Compound	System	Method	Remark	Result
amorphous SiO2 with 4.1 OH per nm²	band of the antisymmetric Si-C stretch of CH3 bonded to Si (mixed with the skeletal bend at Si bonded to two C and two O; rock of CH3 bonded to Si; one mode per cell) at the reacting site after the step O-H* + SiMe3(OMe) → O-SiMe2(OMe)* + CH4, 1.5 nm² cell	rev-vdW-DF2	not checked against measurements; one small patch, and a learned potential made the glass; the product may have lower forms	infrared intensity per cell for polarization perpendicular to the surface 1.5 km/mol
(0001) face of beta-Si3N4 carrying 6.0 NH2 sites and 6.0 NH sites per nm²	band of the rock of NH2 bonded to Hf (one mode per cell) at the reacting site after the step N-HfCl(NH2)2* + NH3 → N-Hf(NH2)3* + HCl (earlier: HfCl4 binds at N-H and loses Cl as HCl, then NH3 replaces the grafted group's Cl with NH2, releasing HCl (twice)), supercell cross-section 1.5 nm²	GGA-PBEsol	not checked against measurements; the product may have lower forms; less sure, as it couples to atoms that were held; rough, from few k-points	IR intensity per cell summed over both in-plane directions 180 km/mol
bare Si(001)-2×1	band of the antisymmetric Ge-H stretch of GeH2 bonded to Ge (one mode per cell) at the reacting site after the step Ge2H6(g) → Ge2H5* + H* (at neighbouring atoms of two dimers in one row (bare Si and bare Si)), supercell cross-section 2.4 nm²	rev-vdW-DF2	not checked against measurements; the product may have lower forms	infrared intensity per cell for polarization perpendicular to the surface 0.8 km/mol
amorphous InGaZnO4 with 6.9 OH per nm²	band of the O-H stretch of OH bonded to Ga (the lower in wavenumber of 2 such; one mode per cell) at the reacting site after the step O-GaMe2* + H2O → O-GaMe(OH)* + CH4 (earlier: GaMe3 binds at O-H and loses Me as CH4), 1.2 nm² cell	GGA-PBEsol	not checked against measurements; one small patch, and a learned potential made the glass; the product may have lower forms; rough, from few k-points	IR intensity per cell summed over both in-plane directions 83 km/mol
hydroxyl-covered (0001) face of alpha-Al2O3 with 15.3 bridged OH groups/nm²	band of the Si-O stretch of O bonded to two Al and Si (one mode per cell) at the reacting site after the step O-H* + SiMe2(NMe2)2 → O-SiMe2(NMe2)* + HNMe2, supercell cross-section 1.4 nm²	rev-vdW-DF2	not checked against measurements; the product may have lower forms	infrared intensity per cell for polarization perpendicular to the surface 160 km/mol